With HSE06, we obtain for Ta2CoIrGe2 (Cmm2) a theoretical band-gap energy of 0.0 eV. With HISS, we obtain for a (100) film of Sc2Au2Zn3 (about 9 Å thick (on the ordered crystal's own axes), with Cu for the outermost Au) a theoretical band-gap energy of 0.0 eV. In experiments on bulk CdAs2 (I4122), the band gap is 1.0 eV (approximate value, crystalline). Calculations on the (001) facet of cadmium diarsenide (CdAs2) (P4_12_12) (15.4 Å slab) with TASK yield a theoretical band-gap energy of 1.9 eV. With mBEEF, we obtain for RbAuC2 (P4/mmm) a theoretical band-gap energy of 2.5 eV. With LDA, we obtain for WMo2Cr (F-43m) a theoretical band-gap energy of 0.0 eV. With r2SCAN+D3(BJ), we obtain for Bi5SbS3Te6 (Cm) a theoretical band-gap energy of 0.6 eV. Calculations on a Zn3SeTe2(10-10) slab (P6_3mc) (10.9 Å slab) with HSE12 yield a theoretical band-gap energy of 2.5 eV. With HSE06, we obtain for CaY3 (P6_3/mmc) a theoretical band-gap energy of 0.0 eV. Calculations on Li2Ta5NbO16 (Pc) with HSE06 yield a theoretical band-gap energy of 5.2 eV. With HSE06+D3, we obtain for a freestanding sheet of AsSeCl (C2/m) (1 ML) a theoretical band-gap energy of 1.8 eV. Calculations on a SrRh2B2(010) slab (Fddd) (4.7 Å slab) with HSE06 yield a theoretical band-gap energy of 0.0 eV. Calculations on a Zr3Zn4In2(110) slab (C2/m) (7.9 Å slab) with mBEEF yield a theoretical band-gap energy of 0.0 eV. With HSE06, we obtain for Sr2YS3 (P-3m1) a theoretical band-gap energy of 0.0 eV. With HISS, we obtain for a (100)-oriented slab of YPd2Au8 (thickness: approx. 7 Å, indexing: ordered cell, substitution: Ag for outermost Au) a theoretical band-gap energy of 0.0 eV. With mBJ, we obtain for Ag2Ga2SSe3 (C2) a theoretical band-gap energy of 1.7 eV. Calculations on a TiTaIr2(110) slab (P4/mmm) (4.1 Å slab) with HISS yield a theoretical band-gap energy of 0.0 eV.